r2SCAN gives SrCu$_{2}$Zn (space group Pmmn, No. 59) an average partial charge on strontium by Bader partitioning of 1.34 e, an average partial charge on copper by Bader partitioning of -0.53 e and an average partial charge on zinc by Bader partitioning of -0.27 e.
r2SCAN gives CaAg5Ga2 (space group Immm) an average partial charge on calcium by Bader partitioning of 1.42 e, an average partial charge on silver by Bader partitioning of -0.28 e and an average partial charge on gallium by Bader partitioning of -0.01 e.
r2SCAN+rVV10 predicts that Ba$_{3}$InP$_{3}$ (space group Pnma, No. 62) has an average partial charge on barium by Bader partitioning of 1.32 e, an average partial charge on indium by Bader partitioning of 0.69 e and an average partial charge on phosphorus by Bader partitioning of -1.55 e.
r2SCAN gives Sc$_{6}$AlAs$_{2}$Se$_{3}$ (space group C2/m, No. 12) an average partial charge on scandium by Bader partitioning of 1.58 e, an average partial charge on aluminum by Bader partitioning of -1.52 e, an average partial charge on arsenic by Bader partitioning of -1.80 e and an average partial charge on selenium by Bader partitioning of -1.45 e.
r2SCAN predicts that Sc$_{3}$InCN (space group P-3m1, No. 164) has an average partial charge on scandium by Bader partitioning of 1.68 e, an average partial charge on indium by Bader partitioning of -0.98 e, an average partial charge on carbon by Bader partitioning of -2.08 e and an average partial charge on nitrogen by Bader partitioning of -1.97 e.
r2SCAN predicts that TiNi$_{4}$Rh (space group F-43m, No. 216) has an average partial charge on titanium by Bader partitioning of 1.57 e, an average partial charge on nickel by Bader partitioning of -0.25 e and an average partial charge on rhodium by Bader partitioning of -0.56 e.
r2SCAN+rVV10 gives BaLaAgSe$_{2}$S (space group Cmcm, No. 63) an average partial charge on silver by Bader partitioning of 0.17 e, an average partial charge on barium by Bader partitioning of 1.48 e, an average partial charge on lanthanum by Bader partitioning of 1.84 e, an average partial charge on selenium by Bader partitioning of -1.16 e and an average partial charge on sulfur by Bader partitioning of -1.17 e.
r2SCAN predicts that Ag$_{2}$PdCl$_{4}$ (space group Cmce, No. 64) has an average partial charge on silver by Bader partitioning of 0.63 e, an average partial charge on palladium by Bader partitioning of 0.69 e and an average partial charge on chlorine by Bader partitioning of -0.49 e.